Computed values

DFT (PBEsol) run on tetragonal NNaSeSr2 (space group P4/mmm, no. 123) finished: formation enthalpy = -0.98 eV/atom
DFT-LDA run on tetragonal AgTi3 (space group P4/mmm, no. 123) (remark: doubtful: it includes the strain energy of another functional's geometry) finished: formation enthalpy = -0.03 eV/atom
r2SCAN meta-GGA run on Mo3PdSe8 (space group R-3) finished: mean atomic volume = 20.2 Å^3/atom
PET-OMat-S+D3(BJ) (machine-learned potential) run on trigonal PtS3Se3Sn2 (space group P3m1, no. 156), +2.4% [0001] uniaxial strain finished: E(ε) − E(0) = 1.141 meV atom⁻¹, applied uniaxial stress (σ > 0 for tension) = 0.649 GPa